First-principles data

| formula | symmetry | system | functional | remark | workfunction [eV] |
|---|---|---|---|---|---|
| In5Se | Cm | (010) face, 5.8-Å-thick slab | SOGGA | - | 3.97 |
| RhCo2 | P4/nmm | (101) face, 10.0-Å-thick slab | r2SCAN | doubtful | 4.46 |
| Ru4AuAl5 | P4/mmm | (110) face, 8.6-Å-thick slab | PBEsol | - | 4.83 |
| HfNbSn | I4/mmm | (100) face, 6.0-Å-thick slab | HSE06 | - | 4.29 |
| Mg8SiSn3 | - | slab model of the (111) surface, around 12 angstroms thick, outermost magnesium swapped out for mercury | LDA | - | 4.48 |
| VW3Cr4 | P4/mmm | (110) face, 10.5-Å-thick slab | HSE06 | - | 4.84 |
| ZrPdNiSn | F-43m | (110) surface, 9.1 Å film | vdW-DF3-opt2 | - | 4.27 |
| MgAg3 | P63/mmc | (0001) face, 9.5-Å-thick slab | HSE06 | doubtful | 4.27 |
| Ba4SrZn5 | P4/mmm | (110) surface, 11.2 Å film | HSE12s | - | 2.54 |
| Pt3Al | Pm-3m | (311) face, 7.0-Å-thick slab | r2SCAN+rVV10 | - | 5.18 |
| Mg6MnGa2 | - | slab model of the (10-10) surface, thickness t ≈ 14 Å (ordered-cell indices), In substitution at the outermost Ga sites | r2SCAN | - | 3.94 |
| TiV2WN2 | Imm2 | (100) face, 5.9-Å-thick slab | SCAN+rVV10 | - | 4.05 |
| TaAu | - | slab model of the (101) surface, slab thickness ca. 8 Å, Miller indices {221} in the underlying cubic lattice, Cu substitution at the outermost Au positions | PBEsol | - | 4.36 |
| Pd6CuZn2 | Fmmm | (100) surface, 6.0 Å film | r2SCAN | - | 4.95 |
| ScMo2Al4 | I4/mmm | (101) face, 8.2-Å-thick slab | HSE06 | - | 4.62 |
| BaPt2Sb2 | C2/m | (110) surface, 14.3 Å film | HSE06 | - | 3.86 |